DFT results

1. NH-covered TiN(111) with one group on every site that the next nitrogen layer would occupy, reaction N-H* + MoOCl4 → N-MoOCl3* + HCl, supercell area of 0.93 nm²: RPBE//r²SCAN+rVV10 (remark: r2SCAN+rVV10 missed its lab check on barriers; crowded by its periodic images; its electronic state is in doubt; the adsorbed molecule is an ion; the path was followed in a higher electronic state; the saddle may be that of another motion) barrier height measured from the adsorbed state 2.02 eV
2. clean (111) surface of copper, HfCl4 adsorbed on a full inhibitor layer of 1,3-diisopropylimidazol-2-ylidene (bound by IiPr → IiPr*; 1.3 per nm²), supercell area of 1.48 nm²: r²SCAN+rVV10 (remark: it binds more strongly between the inhibitors) closest Hf···H contact, Hf of the molecule to H of an inhibitor 3.17 Å, height of the precursor Hf atom above the topmost heavy atom of the undisturbed layer 0.9 Å, net molecular charge in the adsorbed state (Bader partitioning) -0.03 e
3. amorphous SiO2 with 4.1 OH per 100 Å² of surface, HfCl4 adsorbed on a full inhibitor layer of (tert-butyl)(dimethylamino)dimethylsilane (bound by SiMe2(tBu)(NMe2) + H* → SiC6H15* + C2H7N; 2.1 per nm²), supercell area of 1.45 nm²: transition-state theory on ωB97M-V//r²SCAN+rVV10 (remark: not checked against measurements; one patch of a glass that a learned potential made; the slab has a lower form; with estimated vibrations) molecular desorption activation energy from the local Arrhenius slope at 250 °C 0.97 eV, log10 k_des (k_des in s⁻¹) for desorption of the intact molecule at 150 °C 6.2, log10 k_des (k_des in s⁻¹) for desorption of the intact molecule at 250 °C 8.4, log10 k_des (k_des in s⁻¹) for desorption of the intact molecule at 350 °C 9.9
4. amorphous HfO2 with 6.7 OH per nm², dimethylbis(methylcyclopentadienyl)hafnium adsorbed on a full inhibitor layer of acetylacetone (enol) (bound by Hacac + OH* → C5H7O2* + H2O; 3.3 per nm²), 1.19 nm² cell: r²SCAN+rVV10 (remark: not checked against measurements; one patch of a glass that a learned potential made) molecular adsorption energy (negative if bound) -0.70 eV
5. clean (110) surface of tungsten, reaction Ru(tmm)(CO)3 → Ru(tmm)(CO)2* + CO* (Ru(tmm)(CO)3 = tricarbonyl(trimethylenemethane)ruthenium) at a full inhibitor layer of butanal (bound by butanal → C4H7O* + ½ H2; 4.0 per nm²), less one molecule per cell,, at a gas pressure of 10 Pa, in a 1.48 nm² simulation cell: transition-state theory on optB88-vdW//r²SCAN+rVV10 (remark: not checked against measurements; from a constrained structure, not a true saddle; the inhibitors move aside, over an unknown barrier; the rate leaves out the wait in a deeper state, so may be far too fast; the top may be a constrained point on the way into the layer; the top may be too high; with estimated vibrations) base-10 logarithm of the unimolecular rate constant from the adsorbed state in s⁻¹ at 250 °C -2.0, common logarithm of the rate coefficient for the reverse process (per second) at 250 °C -12.4, log10 of the reactive sticking probability at 250 °C -10.4
6. clean (0001) surface of ruthenium, tetrakis(dimethylamido)hafnium adsorbed on a full inhibitor layer of benzenethiol (bound by PhSH → C6H5S* + ½ H2; 1.9 per nm²), at a gas pressure of 10 Pa, in a 1.57 nm² simulation cell: transition-state theory on optB88-vdW//r²SCAN+rVV10 (remark: not checked against measurements; with estimated vibrations) log₁₀ of the equilibrium fractional surface coverage of the undissociated molecule at 250 °C, reactions excluded -6.3
7. wurtzite CoO(0001) with 5.7 bridging OH per nm² (a model of cobalt's native oxide), reaction MoO2Cl2 → MoO2Cl2* (between the inhibitors) at a full inhibitor layer of 3-hexyne (bound by hexyne + H* → C6H11*; 2.8 per nm²), less one molecule per cell,, 1.40 nm² cell, gas at 10 Pa: transition-state theory on rev-vdW-DF2//r²SCAN+rVV10 (remark: not checked against measurements; a lower path may exist; a surface atom is drawn up, over an unknown barrier; from a constrained structure, not a true saddle; the reference layer relaxed to a lower form; the top may be a constrained point on the way into the layer; this method nearly closes the oxide's gap; with estimated vibrations) base-10 logarithm of the unimolecular rate constant from the adsorbed state in s⁻¹ at 400 °C -0.6